Calculated properties

With PBEsol, we obtain for Ti₅Co₄Pt intermetallic [P4/mmm] a N(E) within ~0.2 eV of EF of 1.109 states/eV per atom, a spin polarization near the Fermi level of 15.11 % and a largest atomic spin magnetic moment of 0.599 Bohr magnetons.

Calculations on MnRhCoGe [F-43m] (+2% uniaxial strain along [111], other dimensions held) with AM05 yield a N(E) within ~0.2 eV of EF of 0.305 states/eV per atom, an average Fermi velocity of 5.442 10⁵ m/s, a spin polarization near the Fermi level of 77.43 % and a largest atomic spin magnetic moment of 3.277 Bohr magnetons.

Calculations on GeScSi [Cmcm] (at the lattice parameters of ScAlGe) with PBEsol yield a N(E) within ~0.2 eV of EF of 0.382 states/eV per atom.

Calculations on NbNiSi3 [Cmmm] (+0.8% uniaxial strain along [001]) with LDA yield a N(E) within ~0.2 eV of EF of 0.502 states/eV per atom.

With LDA, we obtain for HfTe₂ (hafnium(IV) telluride) [P6₃mc] a N(E) within ~0.2 eV of EF of 0.328 states/eV per atom.

Calculations on Co4Fe3Ni [P-4m2] (at 12 GPa) with LDA (remark: doubtful) yield a N(E) within ~0.2 eV of EF of 1.670 states/eV per atom, a spin polarization near the Fermi level of -0.35 %, a largest atomic spin magnetic moment of 1.165 Bohr magnetons, a magnetocrystalline anisotropy energy (positive for an easy axis) of -0.008 meV per atom, a MAE density (easy axis if positive) of -0.131 MJ/m³ and a μ_orb of the most magnetic element of 0.036 Bohr magnetons.

Calculations on BaIrIn₂ intermetallic [Cmcm] (at 3 GPa) with LDA yield a N(E) within ~0.2 eV of EF of 0.473 states/eV per atom.

With OFR2, we obtain for ZrAgGa [P63/mmc] (on the lattice of ZrCuGa) a N(E) within ~0.2 eV of EF of 0.724 states/eV per atom.

Calculations on Ru₄AgGa₅ intermetallic [P4/mmm] with HISS yield a N(E) within ~0.2 eV of EF of 0.260 states/eV per atom.

Calculations on Pt₃Ag₂Cu₂ intermetallic [C2/m] (at the lattice parameters of Co₃Ag₂Cu₂) with HSE06 yield a N(E) within ~0.2 eV of EF of 0.387 states/eV per atom.

With rev-vdW-DF2, we obtain for MnRuCl₆ (manganese ruthenium chloride) [C2/m] (at the lattice parameters of MnRuBr₆) a N(E) within ~0.2 eV of EF of 0.663 states/eV per atom, a spin polarization near the Fermi level of -21.51 % and a largest atomic spin magnetic moment of 4.142 Bohr magnetons.

With r2SCAN, we obtain for HfCr₄Al₃ intermetallic [P4/mmm] a N(E) within ~0.2 eV of EF of 0.410 states/eV per atom, a spin polarization near the Fermi level of -64.72 %, a modulus of rigidity (Hill average) of 94.76 GPa, a Hill Young's modulus EH of 227.1 GPa, an elastic stiffness coefficient c11 of 211.7 GPa and an elastic stiffness coefficient c12 of 73.86 GPa.

With PBEsol, we obtain for Ti2W2Cu3 [P3m1] (on the lattice of Ta2Ti2Cu3) a N(E) within ~0.2 eV of EF of 0.872 states/eV per atom.

With SG4, we obtain for HgSSnTe [I4̄m2] a N(E) within ~0.2 eV of EF of 0.300 states/eV per atom.

With r2SCAN, we obtain for As₂Si₂TaV [P4mm] (+2.4% (110) biaxial strain) a N(E) within ~0.2 eV of EF of 0.234 states/eV per atom, a strain energy per atom of 20.05 meV per atom and a mean in-plane stress (negative in compression) of 8.319 GPa.

With LDA (VWN), we obtain for Au₂InBi₃ intermetallic [P4/mmm] (remark: doubtful) a N(E) within ~0.2 eV of EF of 0.481 states/eV per atom.

With r2SCAN, we obtain for PbZn₂SnSe₄ (lead zinc tin selenide) [Pmmm] (at the lattice parameters of PbZn₂SnS₄) a N(E) within ~0.2 eV of EF of 0.183 states/eV per atom.

Calculations on Au₃Ag₄ intermetallic [Immm] (uniaxial ε_[100] = +2.25%, ε⊥ = 0) with PBEsol yield a N(E) within ~0.2 eV of EF of 0.258 states/eV per atom, a strain energy per atom of 4.352 meV per atom and a longitudinal stress in uniaxial tension (+) or compression (−) of 3.741 GPa.

With HSE06+D3(BJ), we obtain for GePdSe₄ [P2/m] (+2% (100) biaxial strain) a N(E) within ~0.2 eV of EF of 0.074 states/eV per atom.

With r2SCAN, we obtain for CdLaAu₂Zn₂ intermetallic [P3̄m1] (+0.75% uniaxial strain parallel to [112̄0]) a N(E) within ~0.2 eV of EF of 0.508 states/eV per atom, a strain energy per atom of 0.378 meV per atom and a longitudinal stress in uniaxial tension (+) or compression (−) of 0.744 GPa.

With PBEsol, we obtain for HfRh4In2Si [P4/mmm] (+1% biaxial strain in the (001) plane) a N(E) within ~0.2 eV of EF of 0.544 states/eV per atom, a strain energy per atom of 1.772 meV per atom and a mean in-plane stress (negative in compression) of 1.814 GPa.

Calculations on TiNbN2 [P4/mmm] (+1.6% biaxial strain in the (001) plane) with vdW-DF-cx yield a N(E) within ~0.2 eV of EF of 0.491 states/eV per atom, an average Fermi velocity of 7.492 10⁵ m/s and a mean in-plane stress (negative in compression) of 11.00 GPa.

With LAK, we obtain for Ga2Bi2Se5 [P-3m1] a N(E) within ~0.2 eV of EF of 0.163 states/eV per atom.

Calculations on Sn₃ZnS₄ (tin zinc sulfide) [R3̄m] with LDA yield a N(E) within ~0.2 eV of EF of 0.079 states/eV per atom.